Simulation summary

In6P2As3Sb [P3m1], neutral In vacancy (site 2 of 6), 36-atom cell, from the pure elements | HSE06 (remark: doubtful: it includes the strain energy of another functional's geometry) | E_f 2.06 eV
trigonal CaPtP [P-3m1], neutral P vacancy defect (v_P), 54-atom cell, from the pure elements | PBEsol (remark: doubtful) | E_f 3.13 eV
cubic Sr3GeO5 [P-43m], neutral native O interstitial (O_i), 36-atom cell, from the pure elements | HSE06 | E_f -0.15 eV
monoclinic Ge7Si7C2 [Cm], neutral Ge vacancy defect (v_Ge) (site 3 of 7), 32-atom cell, from the pure elements | optB88-vdW (remark: doubtful: it includes the strain energy of another functional's geometry) | E_f 0.77 eV
MgSn3O4, neutral Mg vacancy in a sheet, 32-atom cell, from the pure elements | MACE-MPA-0 (machine-learned potential) | E_f 3.89 eV
monoclinic Cd2Zn3S3Se2 [Cm], neutral Cd on the Zn site (Cd_Zn) (site 1 of 3), 30-atom cell, from the pure elements | HSE06 | E_f 0.18 eV
triclinic potassium germanium trichloride [P-1], neutral Cl vacancy defect (v_Cl) (4-fold site), 30-atom cell, from the pure elements | r2SCAN | E_f 2.88 eV
YCuMnGe2 [I-4m2], neutral Cu vacancy, 25-atom cell, from the pure elements | PBEsol | E_f 0.98 eV
rhombohedral Sr4HfO6 [R-3c], neutral Sr vacancy defect (v_Sr) (8-fold site), 44-atom cell, from the pure elements | PET-OMat-S (machine-learned potential) | E_f 7.28 eV
triclinic zinc metatitanate [P-1], neutral O vacancy defect (v_O) (2-fold site), 30-atom cell, from the pure elements | AM05 (remark: doubtful: it includes the strain energy of another functional's geometry) | E_f 4.61 eV
rhombohedral Cs4RbCuSb2 [R-3m], neutral Cu on the Sb site (Cu_Sb), 32-atom cell, from the pure elements | PET-OMat-S (machine-learned potential) | E_f 3.00 eV
tetragonal Y8Si5As [I-4], neutral Si vacancy defect (v_Si) (site 2 of 2), 28-atom cell, from the pure elements | GAM (remark: doubtful: it includes the strain energy of another functional's geometry) | E_f 1.81 eV